CoPt3 (space group C2/m); hybrid DFT (HSE06); bulk modulus K: 227 GPa
TbY2Si6 (space group R-3m); PET-OMat-S (machine-learned potential) (remark: not the ground state); bulk modulus K: 80 GPa
NaCd2GaO4 (space group I-42m); DFT-PBEsol; bulk modulus K: 82 GPa
MgLiP (space group P6_3mc); DFT-PBEsol; bulk modulus K: 49 GPa
CoPtH6 (space group R-3); DFT-PBEsol; bulk modulus K: 70 GPa
cadmium metaborate (CdB2O4) (space group Cccm); B3LYP; bulk modulus K: 123 GPa
Sr2N2Cl (space group C2/c); DFT-PBEsol; bulk modulus K: 49 GPa
Rb2PdF3Br (space group Amm2); DFT (r2SCAN); bulk modulus K: 21 GPa
AsFCl2 (space group Cm); rVV10; bulk modulus K: 11 GPa
In2Ga3As4Sb (space group Cm); PET-MAD-S 1.6 (machine-learned potential); bulk modulus K: 56 GPa
Ge5SnN8 (space group R-3m); DFT-PBEsol; bulk modulus K: 218 GPa
As4Te3SeCl4 (space group P1); r²SCAN+D3(BJ); bulk modulus K: 18 GPa
Zn2Cd2MgO5 (space group R3m); DFT-PBEsol; bulk modulus K: 118 GPa
V2HfS3Se3 (space group P3m1); rVV10; bulk modulus K: 39 GPa
ZnMnIn2F6 (space group Fm-3m); MACE-MPA-0 (machine-learned potential); bulk modulus K: 67 GPa
Ti3SnC (space group Pm-3m); DFT (r2SCAN); bulk modulus K: 158 GPa
Ni5Ge (space group C2/m); DFT-PBEsol; bulk modulus K: 223 GPa
Nb5Cu (space group P4/mmm); PET-OMat-S (machine-learned potential); bulk modulus K: 169 GPa
InGd3O (space group P-4m2); SevenNet-l3i5 (machine-learned potential); bulk modulus K: 72 GPa
AlK2H5 (space group P4/mmm); DFT-PBEsol; bulk modulus K: 22 GPa
Ti5VAl2C4 (space group P-3m1); DFT-PBEsol; bulk modulus K: 172 GPa
PbZn3TeSeS2 (space group Pm); MACE-MPA-0 (machine-learned potential); bulk modulus K: 38 GPa
Ni2RuV (space group P4/mmm); MACE-MPA-0 (machine-learned potential); bulk modulus K: 232 GPa
ReK2RbO4 (space group I-4); LC-ωPBE; bulk modulus K: 32 GPa